DFT results

r²SCAN+rVV10 with HSE06 band edges gives a film of face-centered cubic Pt(111) on rhombohedral MgTiO₃(0001) (remark: this method failed a lab check: a barrier's change between two metals on one substrate) an n-type Schottky barrier of 2.10 eV and a p-type Schottky barrier of 3.16 eV.
r²SCAN+rVV10 predicts that CdBr2 on MoSi2N4 has an interfacial binding energy (Eb) of 14.5 meV/Å^2, an interlayer spacing of 3.39 Å and an interface dipole of 0.0230 eV.
HSE06+SOC predicts that the junction between AlAs and AlAs₁₋ₓSbₓ (x = 0.125) on AlAs₀.₆₈₇₅Sb₀.₃₁₂₅(001) has a conduction band offset of AlAs₀.₈₇₅Sb₀.₁₂₅ with respect to AlAs of 0.0593 eV, a valence band offset of AlAs with respect to AlAs₀.₈₇₅Sb₀.₁₂₅ of -0.167 eV, a theoretical Eg(AlAs) of 1.74 eV and a theoretical Eg(AlAs₀.₈₇₅Sb₀.₁₂₅) of 1.63 eV.
r²SCAN+rVV10 predicts that tetragonal Ta₂Se(001) on top of cubic TaN(100), lattice match 2 has an ideal work of separation of 0.848 J m-2, a shortest nearest-neighbour distance across the interface of 2.86 Å and a work function difference (Ta₂Se minus TaN) of 0.535 eV.
r²SCAN+rVV10 gives R-3c Al2O3(01-12) on Pnma GeSe(100) an ideal work of separation of 0.485 J m-2, a shortest nearest-neighbour distance across the interface of 2.68 Å and an interface dipole of -0.175 eV.
r²SCAN+rVV10 with HSE06 band edges predicts that a film of cubic TiN(100) on tetragonal InGaAs₂(001) [zincblende (100)] (remark: this method failed a lab check: a barrier's change between two metals on one substrate) has an n-type Schottky barrier of -0.0752 eV and a p-type Schottky barrier of 0.634 eV.
r²SCAN+rVV10 predicts that the Au(100)/MoSi₂N₄ monolayer junction has an unrelaxed work of separation W_sep of 0.486 J m-2, an interfacial spacing of 3.11 Å, a contact work function of 5.14 eV and a vacuum level (VL) shift due to the added sheet of -0.766 eV.
HSE06 with r²SCAN's spin-orbit shift predicts that a MoSSe/HfSe₂ heterobilayer has a theoretical Eg(HfSe₂) of 1.13 eV and a theoretical Eg(MoSSe) of 1.94 eV.
r²SCAN+rVV10 predicts that P4/mbm Hf3Ge2(111) on P63mc AlN(10-10) has a shortest nearest-neighbour distance across the interface of 2.16 Å and an interface dipole of 0.628 eV.
r²SCAN+rVV10 gives SiO₂(001) (I4̄2d) on top of tetragonal InGaSb₂(100) [zincblende (110)] an ideal work of separation of 0.447 J m-2, a shortest nearest-neighbour distance across the interface of 1.81 Å and an interface dipole of 0.682 eV.
r²SCAN+rVV10 gives cubic YMg(100) on top of cubic TiN(100), lattice match 2 an ideal work of separation of 1.81 J m-2, a shortest nearest-neighbour distance across the interface of 2.36 Å and a work function difference (YMg minus TiN) of 0.216 eV.
r²SCAN+rVV10 predicts that cubic NaCl(110) on top of rhombohedral RbLaO₂(101̄4) has an ideal work of separation of 0.405 J m-2, a shortest nearest-neighbour distance across the interface of 2.39 Å and an interface dipole of 1.27 eV.
r²SCAN+rVV10 gives CaF2-type NiSi₂(110) on top of hexagonal TaB₂(101̄1) an ideal work of separation of 2.23 J m-2, a shortest nearest-neighbour distance across the interface of 2.09 Å and a work function difference (NiSi₂ minus TaB₂) of 0.148 eV.
r²SCAN+rVV10 predicts that scheelite-type SrZnF₄(101) on top of orthorhombic MgB₄(001) has an ideal work of separation of 1.80 J m-2, a shortest nearest-neighbour distance across the interface of 1.46 Å and an interface dipole of 0.512 eV.
r²SCAN+rVV10 with HSE06 band edges gives a film of face-centered cubic Pd(111) on monoclinic CaGa₄O₇(100) (remark: this method failed a lab check: a barrier's change between two metals on one substrate) an n-type Schottky barrier of 2.03 eV and a p-type Schottky barrier of 2.45 eV.
r²SCAN with HSE06 band edges gives AuAl₂ on an In₂AsP(110) substrate (remark: this method failed a lab check: a barrier's change between two contacts on one III–V crystal; this method failed a lab check: a barrier's change between two nitrides or other such compounds on Si or Ge) an n-type Schottky barrier of -0.189 eV and a p-type Schottky barrier of 0.940 eV.
r²SCAN+rVV10 gives a PbI₂/In2Se3-oct heterobilayer an interfacial binding energy (Eb) of 10.1 meV/Å^2, an interlayer spacing of 3.59 Å and an interface dipole of -0.103 eV.
r²SCAN+rVV10 with HSE06 band edges predicts that P6/mmm TaB2(0001) on Cm AlGa3N4(010) [wurtzite (11-20)] (remark: this method failed a lab check: a barrier's change between two metals on one substrate) has an n-type Schottky barrier of 0.895 eV and a p-type Schottky barrier of 2.84 eV.
r²SCAN+rVV10 gives Pm-3m SrTiO3(100) on P4/nmm SrTiN2(001), fit 2 an ideal work of separation of 1.06 J m-2, a shortest nearest-neighbour distance across the interface of 1.87 Å and an interface dipole of 1.60 eV.
r²SCAN+rVV10 gives fluorite-type PtIn₂(111) on top of tetragonal Ba₂ZnN₂(101), lattice match 2 a shortest nearest-neighbour distance across the interface of 2.12 Å and an interface dipole of 3.29 eV.
r²SCAN+rVV10 with HSE06 band edges predicts that Fm-3m Au(110) on R-3m SrCN2(01-12) (remark: this method failed a lab check: a barrier's change between two metals on one substrate) has an n-type Schottky barrier of 2.63 eV and a p-type Schottky barrier of 1.78 eV.
r²SCAN+rVV10 predicts that anti-K2NiF4-type Ca₄Bi₂O(001) on top of SiO₂(001) (P4₁2₁2) has a shortest nearest-neighbour distance across the interface of 2.14 Å and an interface dipole of -2.03 eV.
r²SCAN+rVV10 with HSE06 band edges predicts that rhombohedral GeSb₂Te₄(0001) on cubic MgSe(100) has a valence band offset of GeSb₂Te₄ with respect to MgSe of 0.710 eV and a conduction band offset of GeSb₂Te₄ with respect to MgSe of -1.60 eV.
r²SCAN+rVV10 gives the AgMg(110)–TaC(001) interface an ideal work of separation of 1.64 J m-2, a work of adhesion (capped at twice the metal surface energy) of 1.64 J m-2, a contact angle of 59.7 deg and an interfacial separation of 2.51 Å.
r²SCAN+rVV10 gives β-Ta₂N(101̄0) on top of α-SeO₂(100) a shortest nearest-neighbour distance across the interface of 1.84 Å and an interface dipole of -2.07 eV.
r²SCAN+rVV10 with HSE06 band edges predicts that pyrochlore-type La₂Zr₂O₇(110) on orthorhombic CaZrO₃(100) has a valence band offset of La₂Zr₂O₇ with respect to CaZrO₃ of 0.600 eV and a conduction band offset of La₂Zr₂O₇ with respect to CaZrO₃ of 0.514 eV.
r²SCAN+rVV10 with HSE06 band edges predicts that orthorhombic SrV₂O₆(100) on trigonal Ge₂Sb₂Te₅(0001) has a valence band offset of SrV₂O₆ with respect to Ge₂Sb₂Te₅ of -3.80 eV and a conduction band offset of SrV₂O₆ with respect to Ge₂Sb₂Te₅ of 0.0735 eV.
r²SCAN+rVV10 with HSE06 band edges predicts that a film of tetragonal TiAlN₂(110) [rock salt (100)] on hexagonal LiO(101̄0) (remark: this method failed a lab check: a barrier's change between two metals on one substrate) has an n-type Schottky barrier of 2.52 eV and a p-type Schottky barrier of 1.84 eV.
r²SCAN+rVV10 gives hexagonal YB₂(112̄0) on top of monoclinic Al₂O₃(100) a shortest nearest-neighbour distance across the interface of 2.27 Å and an interface dipole of -0.194 eV.
r²SCAN+rVV10 predicts that orthorhombic Zr₃AlN(001) on top of tetragonal Hf₃Ge₂(110) has an ideal work of separation of 3.35 J m-2, a shortest nearest-neighbour distance across the interface of 2.42 Å and a work function difference (Zr₃AlN minus Hf₃Ge₂) of -0.416 eV.
r²SCAN+rVV10 gives Fm-3m NaCl(100) on Fm-3m BaO(100), fit 2 an ideal work of separation of 0.273 J m-2, a shortest nearest-neighbour distance across the interface of 2.38 Å and an interface dipole of 0.686 eV.
r²SCAN+rVV10 with HSE06 band edges gives zircon-type NbBO₄(100) on cubic Ge(110) a valence band offset of NbBO₄ with respect to Ge of -3.79 eV and a conduction band offset of NbBO₄ with respect to Ge of -0.159 eV.